crystal	system	functional	remark	net Bader charge on the Si atom involved in the reaction at the transition state [e]	net Bader charge on the O atom involved in the reaction at the transition state [e]
(101) face of α-cristobalite SiO₂ carrying 4.9 NH₂ per nm²	etch step (*O)SiF3 + Cl2(g) → *OCl + SiClF3(g) (Cl2 breaking the last Si-O back bond; once the site has reacted with 2 HF), lateral cell size: 1.63 nm²	r2SCAN+rVV10	the surface is metastable, as it has a lower form; charges from the smooth valence density	3.21	-1.13